Simulation summary

## Al0.1875Ga0.8125N/Al0.5625Ga0.4375N on Al0.1875Ga0.8125N(10−10)
HSE06+SOC results
CBO (Al₀.₅₆₂₅Ga₀.₄₃₇₅N relative to Al₀.₁₈₇₅Ga₀.₈₁₂₅N): 0.390 eV
calculated bandgap of Al₀.₁₈₇₅Ga₀.₈₁₂₅N: 3.62 eV
calculated bandgap of Al₀.₅₆₂₅Ga₀.₄₃₇₅N: 4.25 eV

## P-3m1 La2O3(0001) on Cmcm Ta3N5(001)
r2SCAN+rVV10 results
separation work: 2.15 J m-2
shortest film–substrate distance: 1.90 Å
interface dipole potential: -0.0837 eV

## cubic ScS(100) on top of cubic GaSb(110)
r2SCAN+rVV10 results
shortest film–substrate distance: 2.77 Å
interface dipole potential: -1.94 eV

## P63mc ZnO(11-20) on Fd-3m Si(100)
r2SCAN+rVV10 results
separation work: 1.87 J m-2
shortest film–substrate distance: 1.71 Å
interface dipole potential: -0.198 eV

## rock-salt CdO(100)/tetragonal SnO₂(100) interface, fit 2
r2SCAN+rVV10 with HSE06 band edges results
VBO (CdO relative to SnO₂): 1.43 eV
CBO (CdO relative to SnO₂): -0.546 eV

## β-Mo₂N(001) on top of monoclinic Ga₂O₃(100)
r2SCAN+rVV10 results
remark: this method failed a lab check: work of separation
separation work: 2.24 J m-2

## trigonal MgI₂(0001) on top of hexagonal WS₂(0001), fit 2
r2SCAN+rVV10 results
separation work: 0.229 J m-2
shortest film–substrate distance: 3.64 Å
interface dipole potential: -0.0992 eV

## body-centered tetragonal In(101) on top of half-Heusler VFeSb(110)
r2SCAN+rVV10 results
shortest film–substrate distance: 2.64 Å
interface dipole potential: -0.130 eV

## cubic SrF₂(110) on top of cubic InP(110)
r2SCAN+rVV10 results
separation work: 0.762 J m-2
shortest film–substrate distance: 2.24 Å
interface dipole potential: -2.03 eV

## I-42d CuInS2(110) on P-4m2 AlInP2(100) [zincblende (110)]
r2SCAN+rVV10 with HSE06 band edges results
VBO (CuInS₂ relative to AlInP₂): -0.00255 eV
CBO (CuInS₂ relative to AlInP₂): -1.00 eV

## ZnS₀.₂₅Te₀.₇₅/Hg₀.₁₈₇₅Cd₀.₅Mg₀.₃₁₂₅S₀.₅Se₀.₅ interface on a (001) InP substrate
HSE06+SOC results
CBO (Hg₀.₁₈₇₅Cd₀.₅Mg₀.₃₁₂₅S₀.₅Se₀.₅ relative to ZnS₀.₂₅Te₀.₇₅): -0.973 eV
VBO (ZnS₀.₂₅Te₀.₇₅ relative to Hg₀.₁₈₇₅Cd₀.₅Mg₀.₃₁₂₅S₀.₅Se₀.₅): 1.01 eV
calculated bandgap of ZnS₀.₂₅Te₀.₇₅: 1.82 eV
calculated bandgap of Hg₀.₁₈₇₅Cd₀.₅Mg₀.₃₁₂₅S₀.₅Se₀.₅: 1.86 eV

## Cmcm HfGe2(001) on R-3c InF3(01-12)
r2SCAN+rVV10 with HSE06 band edges results
remark: this method failed a lab check: a barrier's change between two metals on one substrate
n-type Schottky barrier: 0.557 eV
p-type Schottky barrier: 5.88 eV

## tetragonal SnO₂(100)/tetragonal ZrO₂(001) interface
r2SCAN+rVV10 with HSE06 band edges results
VBO (SnO₂ relative to ZrO₂): 0.254 eV
CBO (SnO₂ relative to ZrO₂): -2.59 eV

## γ-AgI(110) on top of cubic CdTe(110)
r2SCAN+rVV10 results
separation work: 0.553 J m-2
shortest film–substrate distance: 2.72 Å
interface dipole potential: 0.391 eV

## fcc Cu(100) on top of cubic ScAl₃(100), fit 2
r2SCAN+rVV10 results
separation work: 3.25 J m-2
shortest film–substrate distance: 2.42 Å
contact potential across the interface: 0.150 eV

## a-SiO₂/a-HfO₂ heterostructure with a ternary oxide interlayer of 75 cation% Cs and 25 cation% B
r2SCAN results
remark: a learned potential made the glass
Δt (thickness added to the stack): 3.53 Å
energy per cation with respect to the bulk crystalline oxide: -1.52 eV

## Tl on ZnS(001)
r2SCAN with HSE06 band edges results
remark: this method failed a lab check: a barrier's change between two contacts on one III–V crystal; this method failed a lab check: a barrier's change between two nitrides or other such compounds on Si or Ge
n-type Schottky barrier: 1.95 eV
p-type Schottky barrier: 1.41 eV

## hexagonal BN(0001) on top of hexagonal InN(101̄0)
r2SCAN+rVV10 results
separation work: 0.508 J m-2
shortest film–substrate distance: 1.68 Å
interface dipole potential: 0.272 eV

## cubic ScAl₃(100) on top of tetragonal SnF₄(001)
r2SCAN+rVV10 results
remark: this method failed a lab check: work of separation
separation work: 1.48 J m-2

## hexagonal AlN(101̄0) on top of hexagonal ZnO(101̄0)
r2SCAN+rVV10 results
separation work: 3.75 J m-2
shortest film–substrate distance: 1.83 Å
interface dipole potential: 0.0255 eV

## P63/mmc Ti(0001) on Im-3m V(110)
r2SCAN+rVV10 results
separation work: 4.79 J m-2
shortest film–substrate distance: 2.45 Å
contact potential across the interface: -0.308 eV

## YNi2Si2 (P4/nmm)
r2SCAN results
magnetic moment per atom: 0.00 μB/atom

## hexagonal Ru(0001) on top of orthorhombic YAlO₃(001), fit 2
r2SCAN+rVV10 results
shortest film–substrate distance: 2.05 Å
interface dipole potential: 1.23 eV

## cubic BaF₂(111)/orthorhombic Ag₂O₃(110) interface
r2SCAN+rVV10 with HSE06 band edges results
VBO (BaF₂ relative to Ag₂O₃): -1.84 eV
CBO (BaF₂ relative to Ag₂O₃): 5.30 eV